Simulation summary

* an O vacancy holding one H in amorphous In-Ga-Zn oxide (In:Ga:Zn = 2:3:1): HSE06 (relaxed in HSE06) (remark: a learned potential made the glass; not checked against measurements; the RPA puts such levels lower in energy; some of its traps are shallow in r2SCAN, and may ionise in a larger cell) σ of ε(+1/-1) over sites 0.28 eV, standard deviation over sites of the transition level ε(+1/-1), including any exothermic hop at each charge 0.25 eV
* interstitial H in amorphous In-Ga-Zn oxide (In:Ga:Zn = 4:1:1): HSE06 (relaxed in HSE06) (remark: a learned potential made the glass; not checked against measurements; the RPA puts such levels lower in energy; some of its traps are shallow in r2SCAN, and may ionise in a larger cell) σ of ε(+1/-1) over sites 0.20 eV, standard deviation over sites of the transition level ε(+1/-1), including any exothermic hop at each charge 0.19 eV
* interstitial O in amorphous In-Ga-Zn oxide (In:Ga:Zn = 1:4:1): r2SCAN (remark: a learned potential made the glass; not checked against measurements, and a related check on crystals missed) σ of ε(0/-2) over sites 0.25 eV, standard deviation of ε(0/-2) − E_VBM across sites 0.35 eV
* H interstitial in an amorphous Ga-Zn mixed oxide (Ga:Zn = 5:1 by moles of metal): r2SCAN (remark: a learned potential made the glass; not checked against measurements; the RPA puts such levels lower in energy; some of its traps are shallow in r2SCAN, and may ionise in a larger cell) σ of ε(+1/-1) over sites 0.17 eV, standard deviation over sites of the transition level ε(+1/-1), including any exothermic hop at each charge 0.17 eV
* substitutional H on an O site in amorphous indium gallium oxide (In/Ga = 3/1): r2SCAN (remark: a learned potential made the glass; not checked against measurements; the RPA puts such levels lower in energy; leaves out sites that trap nothing; some of its traps are shallow in r2SCAN, and may ionise in a larger cell) σ of ε(+1/-1) over sites 0.31 eV, standard deviation over sites of the transition level ε(+1/-1), including any exothermic hop at each charge 0.31 eV
* N on O's site in amorphous InGaZnO4 of low density (4.75 g/cm³): HSE06 (remark: a learned potential made the glass; not checked against measurements, and a related check on crystals missed) σ of ε(+1/-1) over sites 0.19 eV, standard deviation of ε(+1/-1) − E_VBM across sites 0.26 eV
* H interstitial in an amorphous In-Zn mixed oxide (In:Zn = 1:5 by moles of metal): DD-PBE0 (remark: a learned potential made the glass; not checked against measurements) standard deviation σ of the site-resolved (+1/-1) charge-state transition levels (hydride centers only at charge -1) 0.24 eV
* Cl_O defect in a-In-Ga-Zn-O with a cation ratio of In:Ga:Zn = 10:1:1: HSE06 (remark: a learned potential made the glass; not checked against measurements; some sites trap no further electrons; some of its traps are shallow in r2SCAN, and may ionise in a larger cell) σ of ε(+1/-1) over sites 0.46 eV
* V_O in amorphous In-Ga-Zn-O (In:Ga:Zn = 1:1:4 at. ratio): HSE06 (remark: a learned potential made the glass; not checked against measurements; the RPA puts such levels lower in energy; some of its traps are shallow in r2SCAN, and may ionise in a larger cell) σ of ε(+2/0) over sites 0.36 eV, standard deviation over sites of the transition level ε(+2/0), including any exothermic hop at each charge 0.33 eV, standard deviation over sites of the +2/0 transition level, both charges at one site 0.24 eV
* V_O in amorphous In-Ga-Zn-O (In:Ga:Zn = 1:2:1 at. ratio): DD-PBE0 (remark: a learned potential made the glass; not checked against measurements) σ of ε(+2/0) over sites 0.37 eV, standard deviation over sites of the transition level ε(+2/0), including any exothermic hop at each charge 0.38 eV, standard deviation over sites of the +2/0 transition level, both charges at one site 0.34 eV
* O vacancy occupied by a single H atom in amorphous In-Ga-Zn-O (In:Ga:Zn = 3:2:1): DD-PBE0 (remark: a learned potential made the glass; not checked against measurements; leaves out sites that trap nothing; some of its traps are shallow in r2SCAN, and may ionise in a larger cell) σ of ε(+1/-1) over sites 0.16 eV, standard deviation over sites of the transition level ε(+1/-1), including any exothermic hop at each charge 0.15 eV
* H interstitial in amorphous In-Ga-Zn-O (In:Ga:Zn = 3:1:1): HSE06 (remark: a learned potential made the glass; not checked against measurements; the RPA puts such levels lower in energy; some of its traps are shallow in r2SCAN, and may ionise in a larger cell) σ of ε(+1/-1) over sites 0.20 eV, standard deviation over sites of the transition level ε(+1/-1), including any exothermic hop at each charge 0.21 eV
* H interstitial in amorphous In2O3: r2SCAN (remark: a learned potential made the glass; not checked against measurements; the RPA puts such levels lower in energy) standard deviation σ of the site-resolved (+1/-1) charge-state transition levels (hydride centers only at charge -1) 0.17 eV
* O interstitial in an amorphous Ga-Zn mixed oxide (Ga:Zn = 1:5 by moles of metal): r2SCAN (remark: a learned potential made the glass; not checked against measurements, and a related check on crystals missed) σ of ε(0/-2) over sites 0.11 eV, standard deviation of ε(0/-2) − E_VBM across sites 0.12 eV
* Cl_O defect in a-In-Ga-Zn-O with a cation ratio of In:Ga:Zn = 4:2:3: DD-PBE0 (remark: a learned potential made the glass; not checked against measurements; some of its traps are shallow in r2SCAN, and may ionise in a larger cell) σ of ε(+1/-1) over sites 0.24 eV
* interstitial H in amorphous In-Ga-Zn oxide (In:Ga:Zn = 5:1:6): HSE06 (remark: a learned potential made the glass; not checked against measurements; the RPA puts such levels lower in energy; some of its traps are shallow in r2SCAN, and may ionise in a larger cell) σ of ε(+1/-1) over sites 0.21 eV, standard deviation over sites of the transition level ε(+1/-1), including any exothermic hop at each charge 0.19 eV
* N_O defect in a-In-Ga-Zn-O with a cation ratio of In:Ga:Zn = 2:1:1: HISS (remark: a learned potential made the glass; not checked against measurements, and a related check on crystals missed; a single hole may be bound too weakly) σ of ε(+1/0) over sites 0.48 eV, σ of ε(0/-1) over sites 0.48 eV, standard deviation of ε(+1/0) − E_VBM across sites 0.48 eV, standard deviation of ε(0/-1) − E_VBM across sites 0.50 eV
* O vacancy occupied by a single H atom in amorphous In-Ga-Zn-O (In:Ga:Zn = 3:1:2): r2SCAN (remark: a learned potential made the glass; not checked against measurements; the RPA puts such levels lower in energy; leaves out sites that trap nothing; some of its traps are shallow in r2SCAN, and may ionise in a larger cell) σ of ε(+1/-1) over sites 0.31 eV, standard deviation over sites of the transition level ε(+1/-1), including any exothermic hop at each charge 0.24 eV
* N on O's site in amorphous In-Ga-Zn oxide (In:Ga:Zn = 1:1:2): HSE06 (relaxed in HSE06) (remark: a learned potential made the glass; not checked against measurements, and a related check on crystals missed) σ of ε(+1/-1) over sites 0.33 eV, σ of ε(+1/0) over sites 0.48 eV, σ of ε(0/-1) over sites 0.31 eV, standard deviation of ε(+1/-1) − E_VBM across sites 0.32 eV, standard deviation of ε(+1/0) − E_VBM across sites 0.49 eV, standard deviation of ε(0/-1) − E_VBM across sites 0.28 eV
* interstitial O in amorphous In-Ga oxide (In:Ga = 2:1): r2SCAN (remark: a learned potential made the glass; not checked against measurements, and a related check on crystals missed) σ of ε(0/-2) over sites 0.19 eV, standard deviation of ε(0/-2) − E_VBM across sites 0.20 eV
* O interstitial in an amorphous In-Ga mixed oxide (In:Ga = 1:1 by moles of metal): DD-PBE0 (remark: a learned potential made the glass; not checked against measurements, and a related check on crystals missed) σ of ε(0/-2) over sites 0.18 eV, standard deviation of ε(0/-2) − E_VBM across sites 0.18 eV
* two H trapped at one O vacancy in amorphous In–Zn–O with an In:Zn cation ratio of 1:3: HSE06 (relaxed in HSE06) (remark: a learned potential made the glass; not checked against measurements; the RPA puts such levels lower in energy) σ of ε(+2/0) over sites 0.18 eV, standard deviation over sites of the transition level ε(+2/0), including any exothermic hop at each charge 0.10 eV
* F on O's site in amorphous In-Ga-Zn oxide (In:Ga:Zn = 2:1:3): r2SCAN (remark: a learned potential made the glass; not checked against measurements; some of its traps are shallow in r2SCAN, and may ionise in a larger cell) σ of ε(+1/-1) over sites 0.31 eV
* Cl on O's site in amorphous In-Zn oxide (In:Zn = 1:1): DD-PBE0 (remark: a learned potential made the glass; not checked against measurements; some sites trap no further electrons; some of its traps are shallow in r2SCAN, and may ionise in a larger cell) σ of ε(+1/-1) over sites 0.33 eV
* interstitial H in amorphous Ga-Zn oxide (Ga:Zn = 1:2): DD-PBE0 (remark: a learned potential made the glass; not checked against measurements) standard deviation σ of the site-resolved (+1/-1) charge-state transition levels (hydride centers only at charge -1) 0.16 eV
* an O vacancy in amorphous In-Zn oxide (In:Zn = 1:2): r2SCAN (remark: a learned potential made the glass; not checked against measurements; the RPA puts such levels lower in energy; leaves out sites that trap nothing; some of its traps are shallow in r2SCAN, and may ionise in a larger cell) σ of ε(+2/0) over sites 0.34 eV, standard deviation over sites of the transition level ε(+2/0), including any exothermic hop at each charge 0.30 eV, standard deviation over sites of the +2/0 transition level, both charges at one site 0.42 eV
* O interstitial in an amorphous In-Zn mixed oxide (In:Zn = 2:1 by moles of metal): HSE06 (relaxed in HSE06) (remark: a learned potential made the glass; not checked against measurements, and a related check on crystals missed) σ of ε(0/-2) over sites 0.16 eV, σ of ε(0/-1) over sites 0.26 eV, σ of ε(-1/-2) over sites 0.18 eV, standard deviation of ε(0/-2) − E_VBM across sites 0.16 eV, standard deviation of ε(0/-1) − E_VBM across sites 0.25 eV, standard deviation of ε(-1/-2) − E_VBM across sites 0.19 eV
* two H trapped at one O vacancy in amorphous Ga–Zn–O with an Ga:Zn cation ratio of 2:1: DD-PBE0 (remark: a learned potential made the glass; not checked against measurements) σ of ε(+2/0) over sites 0.26 eV, standard deviation over sites of the transition level ε(+2/0), including any exothermic hop at each charge 0.34 eV
* F_O defect in a-In-Ga-Zn-O with a cation ratio of In:Ga:Zn = 2:1:2: HSE06 (relaxed in HSE06) (remark: a learned potential made the glass; not checked against measurements; some sites trap no further electrons; some of its traps are shallow in r2SCAN, and may ionise in a larger cell) σ of ε(+1/-1) over sites 0.29 eV
* O vacancy occupied by a single H atom in amorphous In-Ga-Zn-O (In:Ga:Zn = 1:3:2): HISS (remark: a learned potential made the glass; not checked against measurements; some of its traps are shallow in r2SCAN, and may ionise in a larger cell) σ of ε(+1/-1) over sites 0.38 eV, standard deviation over sites of the transition level ε(+1/-1), including any exothermic hop at each charge 0.33 eV